First-principles data

Task: estimate the PBE+D3(BJ) result for a sheet of Ga2Te2ClI (P2/m) (1 layer) (remark: doubtful).
Answer: E_vac − E_CBM 4.39 eV

Task: estimate the PBEsol+D3(BJ) result for the (001) orthorhombic barium dibromide surface (4.9 Å thick film).
Answer: E_vac − E_CBM 1.94 eV

Task: estimate the HSE result for the (010) cadmium monoantimonide surface (Pbca, No. 61) (8.3 Å thick film).
Answer: E_vac − E_CBM 3.63 eV

Task: estimate the PBE+D3(BJ) result for a 2D sheet of bismuth(III) telluride (R3̄m, No. 166) (1 monolayer).
Answer: E_vac − E_CBM 4.31 eV
In experiments on Bi2Te3 (R-3m), the electron affinity is 5.2 eV.

Q: What does r²SCAN give for the (100) MgSr₂B₂O₆ surface (C2/m, No. 12) (11.8 Å thick film)?
A: The E_vac − E_CBM is 0.66 eV.

Q: What does GGA-PBEsol give for the (100) HgCd₄Te₅ surface (Imm2, No. 44) (4.6 Å thick film)?
A: The E_vac − E_CBM is 3.50 eV.

Q: What does HSEsol give for a 2D sheet of WSeTe (P6₃mc, No. 186) (2 monolayers) (remark: doubtful)?
A: The E_vac − E_CBM is 3.16 eV.

Task: estimate the GGA-PBEsol result for the (100) surface of Ga3As2P (I-4m2) (4.0 Å film).
Answer: E_vac − E_CBM 3.76 eV

Q: What does GGA-PBE give for a 2D sheet of ferric bromide (R3̄, No. 148) (2 monolayers)?
A: The E_vac − E_CBM is 6.24 eV.

Task: estimate the rev-vdW-DF2 result for a 2D sheet of tungsten dioxydifluoride (Pmc2₁, No. 26) (1 monolayer).
Answer: E_vac − E_CBM 6.91 eV

Task: estimate the AM05 result for the (112̄0) Ca₂PI surface (R3̄m, No. 166) (12.9 Å thick film).
Answer: E_vac − E_CBM 1.83 eV

Q: What does HSE06@PBE give for the (11-20) surface of SiGe (R3m) (9.9 Å film, hydrogen-capped)?
A: The E_vac − E_CBM is 3.30 eV.

Task: estimate the GGA-PBEsol result for the (001) orthorhombic calcium titanium oxide surface (Pnma, No. 62) (5.3 Å thick film).
Answer: E_vac − E_CBM 2.97 eV

Task: estimate the GGA-PBE result for the (11-20) surface of CsAsF6 (R-3) (3.7 Å film).
Answer: E_vac − E_CBM 3.10 eV

Task: estimate the r2SCAN+D3(BJ) result for the (110) AgYCs₂F₆ surface (Fm3̄m, No. 225) (13.3 Å thick film).
Answer: E_vac − E_CBM 2.84 eV

Task: estimate the TPSS result for the (010) Al₂Ga₂InAs₅ surface (Imm2, No. 44) (6.1 Å thick film).
Answer: E_vac − E_CBM 4.88 eV

Q: What does r²SCAN give for the (110) silicon dioxide surface (C222₁, No. 20) (8.8 Å thick film)?
A: The E_vac − E_CBM is 3.96 eV.
Measurements on SiO2 (amorphous) find an electron affinity of 0.9 eV (300 K, approximate).

Q: What does PBE+U give for the (110) NiCs₂O₂ surface (I4/mmm, No. 139) (9.2 Å thick film)?
A: The E_vac − E_CBM is 1.18 eV.

Task: estimate the GGA-PBE result for the (112̄0) AlGaP₂ surface (P3m1, No. 156) (9.7 Å thick film).
Answer: E_vac − E_CBM 3.98 eV

Task: estimate the PBE+D3(BJ) result for a 2D sheet of MoSeTe (C2/m, No. 12) (1 monolayer).
Answer: E_vac − E_CBM 3.76 eV

Q: What does GGA-PBEsol give for the (010) AlGa₂InP₄ surface (Cm, No. 8) (3.9 Å thick film)?
A: The E_vac − E_CBM is 3.84 eV.

Q: What does HSE06@PBE give for a 2D sheet of BiSbTe₂Se (remark: doubtful)?
A: The E_vac − E_CBM is 4.16 eV.

Q: What does PBE+D4 give for a (112̄0) surface slab of CaKCO₃F (roughly 8 angstroms thick)?
A: The E_vac − E_CBM is 1.83 eV.

Task: estimate the PBEsol+D3 result for the (0001) surface of alpha-quartz GeO2 (P3121) (5.6 Å film).
Answer: E_vac − E_CBM 6.24 eV

Task: estimate the HSE result for the (100) SnSiO₄ surface (I4̄, No. 82) (5.3 Å thick film).
Answer: E_vac − E_CBM 4.79 eV

Q: What does GGA-PBEsol give for a 2D sheet of Ti₃SSe₅?
A: The E_vac − E_CBM is 5.74 eV.

Task: estimate the HSE06@PBE result for the (010) surface of CaMgC4 (Cm) (7.4 Å film).
Answer: E_vac − E_CBM 2.71 eV

Q: What does HSE06@PBE give for the (110) cubic gallium(III) phosphide surface (5.8 Å thick film)?
A: The E_vac − E_CBM is 4.82 eV.
Measurements on the (110) surface of GaP (F-43m) find an electron affinity of 3.45 eV (single crystal, (110) face, cleaved surface, approximate preliminary value, photoemission).

Task: estimate the LDA result for a 2D sheet of SnTiHf₂S₈ (P2/m, No. 10) (2 monolayers).
Answer: E_vac − E_CBM 6.23 eV

Q: What does GGA-PBEsol give for the (0001) beta-trisilicon tetranitride surface (P6₃/m, No. 176) (7.3 Å thick film)?
A: The E_vac − E_CBM is 4.05 eV.
As measured, Si3N4 (amorphous) has an electron affinity of 2 eV.

Task: estimate the LDA result for a 2D sheet of Ge₂SSe (Pm, No. 6) (1 monolayer).
Answer: E_vac − E_CBM 3.67 eV

Task: estimate the vdW-DF-cx result for the (010) RbKCs₂S₆ surface (Cm, No. 8) (15.3 Å thick film).
Answer: E_vac − E_CBM 2.67 eV